Calculated properties

the dissociation of adsorbed SiHF into adsorbed SiH and F on Rh(211) was studied in harmonic transition-state theory on RPBE//rev-vdW-DF2, where its log₁₀ of the forward rate constant kf (s⁻¹) at 200 °C equals 0.5, its log₁₀ of the forward rate constant kf (s⁻¹) at 300 °C equals 2.7, its log₁₀ of the forward rate constant kf (s⁻¹) at 400 °C equals 4.2 and its base-10 logarithm of the per-site reverse rate constant in s⁻¹ at 300 °C and unit coverages equals 3.8.
the gas-phase reaction Al(C2H5)2(dmap) → Al(CH3NCH2CH(CH3)O)(C2H5)2 + CH3 (dmap: 1-dimethylamino-2-propoxide) was studied in optB88-vdW//PBE0-D3(BJ) (remark: not checked against measurements), where its ΔH_rxn at 298 K equals 287.8 kJ mol⁻¹.
Within r2SCAN-D4//ωB97X-D3(BJ), the product complex of the gas-phase abstraction Ru(dmpd)2 + OH → Ru(CH3C(CH2)CHC(CH2)CH2)(dmpd) + H2O (doublet; dmpd: 2,4-dimethylpentadienyl) (remark: not checked against measurements) is found to have an enthalpy relative to the separated reactants at 298 K of -127.3 kJ mol⁻¹.
gaseous InCl2(NHtBu) (name: (tert-butylamido)dichloroindium) was studied in ωB97M-V without VV10//ωB97X-D3(BJ) (remark: not checked against measurements), where its isotropic static electronic polarizability equals 18.2 Å3.
Within binary-encounter-Bethe (BEB) theory on Hartree-Fock orbitals with an ωB97M-V threshold, gaseous Ru(C2H4)(CO)4 (name: tetracarbonyl(ethylene)ruthenium) (remark: not checked against measurements; Hartree-Fock's electronic state may differ from DFT's) is found to have a Maxwellian electron-impact ionization rate coefficient at Te = 2 eV of 5.2e-16 m³/s, a Maxwellian electron-impact ionization rate coefficient at Te = 3 eV of 3.6e-15 m³/s, a Maxwellian electron-impact ionization rate coefficient at Te = 5 eV of 2.2e-14 m³/s and a Maxwellian electron-impact ionization rate coefficient at Te = 10 eV of 1.2e-13 m³/s.
Within DFT-r2SCAN, wurtzite ZnO with Mg on 33.3% of the cation sites ((0001) film at -2% biaxial strain, one quasi-random Zn32Mg16O48 cell) (remark: not checked against measurements) is found to have an electromechanical coupling coefficient k_t² of 6.8 %.
Within HISS, an O3≡Si• dangling bond near the SiO₂/Si(111) interface (4.8 Å into the amorphous SiO2 from interface 2, Fermi level at the VBM of Si, against H2 molecules) (remark: one site in one model; not checked against measurements) is found to have a formation energy of the charge state +1 defect from the hydrogen-passivated site of 1.92 eV, a formation energy of the charge state 0 defect from the hydrogen-passivated site of 2.07 eV and a formation energy of the charge state -1 defect from the hydrogen-passivated site of 4.43 eV.
dissociative electron attachment to gas-phase TeCl(NH₂) yielding Cl⁻ and Te(NH₂) was studied in ωB97M-V//ωB97X-D3(BJ) (remark: not checked against measurements), where its thermochemical threshold at 0 K equals -0.84 eV.
the Σ43 (335)[1-10] symmetric tilt grain boundary in diamond-cubic Ge was studied in DFT-r2SCAN (remark: not checked against measurements; may depend on the cell's size), where its ideal work of separation equals 1.99 J/m^2.
Within rev-vdW-DF2//r2SCAN+rVV10, dicobalt hexacarbonyl tert-butylacetylene adsorbed on amorphous Al2O3 with 7.2 OH per nm² (coverage 0.45 per nm², intact) (remark: not checked against measurements; one small patch, and a learned potential made the glass; the surface is metastable, as it has a lower form) is found to have an energy of adsorption, negative when adsorption is favorable of -0.91 eV.
Hg2AsF6 (C2/m) (r2SCAN structure, axes a < c < b) was studied in r2SCAN+SOC + Boltzmann transport with a constant mean free path (remark: not checked against measurements; without dispersion, so weakly bound layers or chains may lie too far apart), where its Δρ⊥/ρ0 (orbital, averaged over three axes, Bλ = 100 T·nm) equals 0.22 %, its Δρ⊥/ρ0 (orbital, averaged over three axes, Bλ = 1000 T·nm) equals 22 %, its longitudinal orbital MR ratio [ρ(B) − ρ(0)]/ρ(0) at Bℓ = 100 T nm, three-axis mean equals 0.009 % and its longitudinal orbital MR ratio [ρ(B) − ρ(0)]/ρ(0) at Bℓ = 1000 T nm, three-axis mean equals 0.51 %.
Within DFT-r2SCAN, N_Si-Oᵢ in Si (charge 0, C1 symmetry, atom: the defect's O, with 2 Si as neighbours) is found to have an Einstein wavenumber ν̃_E in the stiffest direction with the remaining atoms held fixed of 969 cm^-1, an Einstein wavenumber along the intermediate principal axis (all other atoms fixed) of 306 cm^-1 and an Einstein-oscillator wavenumber ν̃_E for one atom vibrating along its axis of smallest force constant in an otherwise rigid lattice of 192 cm^-1.
Within transition-state theory on HSE06-D3(BJ)//r2SCAN+rVV10, the etch step *AsH + HF(g) → F (on 1 Ga) + *AsH-H (HF splitting its H-F bond) on GaAs(110), with one OH on each top Ga and one H on each top As (1.35 nm² cell) (remark: not checked against measurements; a higher saddle may lie on the way; the surface is metastable, as it has a lower form) is found to have a log10 r (r in s⁻¹ per free site) from the gas phase at 1 Torr, 250 °C of -7.1, a log10 r (r in s⁻¹ per free site) from the gas phase at 1 Torr, 600 °C of -3.4, a lg(k/s⁻¹) at 25 °C, reactant already adsorbed of -17.4, a lg(k/s⁻¹) at 250 °C, reactant already adsorbed of -4.7 and a lg(k/s⁻¹) at 600 °C, reactant already adsorbed of 2.1.
Within PBEsol ΔSCF on r2SCAN+rVV10 geometries, a C atom (in C2H6InO3; bonded to 2 H, O and In) of the adsorbed product of the step O-InMe2* + O3 → O-InMe(CH2-OOOH)* (earlier: InMe3 binds at O-H and loses Me as CH4) on α-cristobalite SiO2(101) with 4.9 single silanols per nm² (coverage 0.61 per nm²) (remark: its lab check passed, but had no case like this; the product may have lower forms) is found to have a C 1s core-electron binding energy (CEBE) from the adsorbate-free substrate's vacuum level on a scale anchored to one measured line of 290.87 eV.
Within PBE0-D3(BJ), the gas-phase reaction Mo(O)Et4 → Mo(O)Et3 + Et is found to have a length of the Mo-C bond to the dissociating ligand before dissociation of 2.193 Å, a sum of Wiberg-Mayer bond orders to the leaving ligand of 0.73, a relaxed force constant of the bond that breaks of 180 N/m, a Q_Bader(L), L = leaving ligand, reactant geometry of -0.32 e and a De to unrelaxed fragments of 254 kJ mol⁻¹.
the antipolar Pbca phase of HfO₂ with 12.5% cation-site La and 6.25% anion-site F substitution (stress-free, one quasi-random Hf28La4O60F4 cell) was studied in r2SCAN+rVV10, where its effective number of nearest neighbors of La equals 7.0, its average bond length of La equals 2.387 Å, its effective number of nearest neighbors of Hf equals 6.7, its average bond length of Hf equals 2.137 Å, its effective number of nearest neighbors of O equals 3.3 and its average bond length of O equals 2.146 Å.
the gas-phase DEA reaction WI₃ + e⁻ → WI₂⁻ + I was studied in r2SCAN-D4//ωB97X-D3(BJ) (remark: not checked against measurements), where its thermochemical threshold at 0 K equals 0.82 eV.
Within r2SCAN+rVV10, AlCl₃ on hydroxylated h-La₂O₃(0001) (10.0 OH/nm²) (coverage 0.83 per nm², intact) (remark: partly dissociated, with a bond stretched by over 18%; one of several forms of this termination; the surface is metastable, as it has a lower form; a bond of the surface opens) is found to have a distortion energy of the surface on adsorption of 3.13 eV, a ΔE_def of the adsorbate of 3.68 eV, an interaction energy of the strained adsorbate and surface in the distortion/interaction analysis of -10.87 eV, an Ec^nl contribution to E_ads of -0.47 eV, a zero-point energy change upon adsorption (ΔZPE) of 0.03 eV and a highest harmonic vibrational frequency of the adsorbate of 630 cm^-1.
a Si dangling bond (backed by three C) near the interface of SiO2 on 4H-SiC(11-20) (0.8 Å into the 4H-SiC from interface 1) was studied in DFT-HSE06 (remark: one site in one model; shallow levels aren't counted), where its stable charge state in the p-type limit (EF at the top of the 4H-SiC valence band) equals 1 e and its stable charge q for a Fermi energy at the 4H-SiC conduction-band edge equals -1 e.
A Zn atom (bonded to 4 O; 2.79 Å from the defect) at interstitial H (charge +1; as a hydroxyl; nearest metals Zn at 2.5 Å, Zn at 2.6 Å, In at 2.6 Å, In at 2.6 Å and Zn at 2.8 Å) in amorphous indium zinc oxide with an atomic In:Zn ratio of 1:2 was studied in DFT-r2SCAN (remark: not checked against measurements; a learned potential made the glass; without the cell's charged background, about 0.2 eV higher per unit of positive charge; with the core hole its sign may differ), where its initial-state Zn 1s binding energy relative to the average for zinc in the defect-free film equals 0.01 eV and its initial-state contribution to the Zn 1s binding energy shift, referenced to the same atom with no defect present equals 0.04 eV.
Within DFT-r2SCAN, an O atom (bonded to 3 Ga; 3.29 Å from the defect) at an O vacancy holding one H (charge -1; as H on metal; the missing O was bonded to 3 Ga; nearest metals Ga at 1.7 Å, Ga at 1.9 Å, Ga at 2.3 Å, Ga at 3.4 Å and Ga at 3.6 Å) in amorphous form of Ga₂O₃ (remark: such values missed their lab check; a learned potential made the glass; metals trap two of the electrons, and in HSE06 such forms are almost never as stable as charge +1) is found to have a nuclear quadrupole coupling constant C_Q of ¹⁷O of 4.87 MHz and a quadrupole asymmetry parameter η of 0.20.
gaseous WCl5(OiPr) (name: pentachloro(isopropoxo)tungsten) was studied in ωB97X-D3(BJ), where its distance from the W centre to the nearest ligand Cl atom equals 2.281 Å, its longest center-to-ligand W–Cl distance equals 2.322 Å, its d(W–O) equals 1.793 Å, its min ∠Cl-W-Cl equals 86 degrees, its largest Cl–W–Cl bond angle equals 179 degrees and its smallest Cl–W–O bond angle equals 85 degrees.
InAs (space group F-43m) doped with 2.8×10²⁰ cm⁻³ Cd occupying 1.56% of the In sublattice (periodic array of neutral dopants, at the undoped r2SCAN+rVV10 lattice, no spin-orbit coupling) was studied in DFT-r2SCAN (remark: not checked against measurements), where its Fermi level penetration into the valence band (rigid bands of the pure host, same hole density) equals 0.115 eV and its g(EF) of the undoped host in the rigid-band model at equal hole concentration equals 3.7e+21 per eV per cm³.
Within RPBE ΔSCF on r2SCAN+rVV10 geometries, a C atom (bonded to O, and to 4 W of the surface) of intact adsorbed CO on bare W(110) (coverage 0.88 per nm²) (remark: its lab check passed, but had no case like this) is found to have a C 1s core-electron binding energy (CEBE) from EF on a scale anchored to one measured line of 284.69 eV.
Within DFT-r2SCAN, Gd_Si in 4H-SiC (P6₃mc) (4H polytype, quasi-cubic (k) Si site, charge -1) is found to have a smallest eigenvalue of the on-site force-constant matrix of Gd of 21.4 eV/Å², a middle eigenvalue of the on-site force-constant matrix of Gd of 23.5 eV/Å² and a largest eigenvalue of the on-site force-constant matrix of Gd of 23.5 eV/Å².
Within LAK on r2SCAN geometries, a Ga atom (bonded to 4 O; 3.26 Å from the defect) at an O vacancy (charge +2; the missing O was bonded to 1 In and 3 Zn; nearest metals Zn at 2.1 Å, In at 2.2 Å, Zn at 2.7 Å, Zn at 2.8 Å and Ga at 3.3 Å) in amorphous InGaZnO₄ with a low mass density of 5.53 g cm⁻³ (remark: such values missed their lab check; a learned potential made the glass) is found to have a C_Q (e²qQ/h) of ⁷¹Ga of -7.8 MHz.
Within HISS + one-dimensional multiphonon theory with HSE06 coupling, Cd_Ga-V_N in gallium nitride GaN (net spin 0 μB at charge +2 and 1 μB at charge +1) (remark: one charge is never the lowest (negative U); other routes probably dominate; such values missed their lab check badly, and real capture can be far faster) is found to have a σp (direct multiphonon, 300 K, q = +1) of 5.4e-19 cm².
an isolated slab with 6 metal-atom layers built from bulk P42/nmc HfO₂ in the (110) orientation (indexed on a 3.6 × 3.6 × 5.2 Å cell, with 3 H2O taken up on each face per 26 Å² cell) was studied in r2SCAN+rVV10 (remark: not checked against measurements; some molecules are loosely bound and turn easily; sensitive to the arrangement of H; the k-mesh can miss a band edge), where its ionisation energy (mean of both faces) equals 5.97 eV, its mean of the top- and bottom-surface EAs equals 0.88 eV and its computed bandgap (counting any surface states) equals 5.09 eV.
Within r2SCAN+rVV10, O-deficient orthorhombic Pca2_1 ZrO₂ with uncompensated vacancies on 1.56% of the O sites (stress-free, Zr32O63 cell) is found to have a cell volume normalised by the number of cation sites of 33.84 Å3 and a mean anion polar displacement (fluorite reference) of 0.297 Å.
the reaction Ru(PhEt)(chd)* + O* → Ru(chd)* + cyclo[C(CH2CH3)(O)CHCHCHCHCH]* on Ru(0001) precovered with 7.5 O per nm² (1.59 nm² cell, PhEt: ethylbenzene, chd: 1,3-cyclohexadiene) was studied in RPBE//rev-vdW-DF2 (remark: the clean surface's value is doubtful; only an estimate, as no saddle converged; the clean surface's cell may differ in width; it binds differently on the clean surface), where its ΔEa,app (covered − clean), with gas-phase reference states equals 1.29 eV.
Within ωB97M-V//ωB97X-D3(BJ), gaseous GeBr3I (name: tribromoiodogermane) is found to have a ΔE_relax (cation, neutral geometry → cation geometry) of -0.46 eV and an energy change of the anion on relaxation from the neutral geometry of -0.95 eV.
Within DFT-HSE06, wurtzite AlN with Er on 16.7% of the cation sites (stress-free, one quasi-random Al40Er8N48 cell) is found to have a piezoelectrically stiffened longitudinal sound velocity along the c axis of 8.28 km s⁻¹.